{"formula": "In5N2As2Sb(010)", "sg": "Cm", "case": "8.0 Å thick", "xc": "r2SCAN+rVV10", "E_vac − E_CBM [eV]": 4.20}
{"formula": "Ba2YAg3Bi4", "sg": "P-4m2", "case": "neutral Y_Ba, calculated in a cell of 30 atoms", "xc": "DFT-r2SCAN", "density of states N(E) averaged over approximately EF ± 0.4 eV [states/eV per atom]": 0.407}